Computed values

According to N12, Zn2Pt2La (space group #139) (remark: without LO-TO splitting) has a highest zone-center phonon frequency of 182 cm⁻¹. At the DFT-PBEsol level, BiCs4AsO5 (space group #8) (remark: without LO-TO splitting) shows a highest zone-center phonon frequency of 717 cm⁻¹.